PBE gives monoclinic ordered Sn0.25Si0.75O2 in #10 (biaxial ε∥ = -1.6%, (001) plane) a directionally averaged hole effective mass (harmonic mean) of 1.508 mₑ.
PBEsol gives rhombohedral Ta2AgLiO6 in #146 (remark: doubtful) a directionally averaged hole effective mass (harmonic mean) of 1.837 mₑ.
PBEsol predicts that rhombohedral ordered LiTa0.5Nb0.5O3 in #146 has a directionally averaged hole effective mass (harmonic mean) of 2.056 mₑ.
LDA gives monoclinic ordered In0.5Sc0.125Al0.375N in #8 a directionally averaged hole effective mass (harmonic mean) of 0.483 mₑ.